crystal, symmetry, system, functional, vibrational energy ħω of P in the fixed host (lowest of three modes) [meV], vibrational energy ħω of P in the fixed host (middle of three modes) [meV], vibrational energy ħω of P in the fixed host (highest of three modes) [meV]
MoSi2, I4/mmm, "interstitial P, another low site, P next to 4 Si and 3 Mo, host Si displaced off the lattice sites, 0.73 Å from the nearest ideal Si site", r2SCAN, 41, 48, 62
TaC, Fm-3m, "interstitial P, most stable site, P takes a site of C and pushes that atom out, P next to 1 C, host C displaced off the lattice sites", r2SCAN, 51, 56, 57